Simulation summary

r²SCAN+rVV10 predicts that an m-HfO$_2$ (-111) slab in vacuum (P21/c, 6 cation layers) (bare, doped with 1 Ta for Hf and 1 N for O per 44 Å² cell, dopants in the middle layers) (remark: not checked against measurements) has a closest Ta···N contact distance of 1.98 angstrom and a mean change of the bond vectors well away from the dopants of 0.01 angstrom.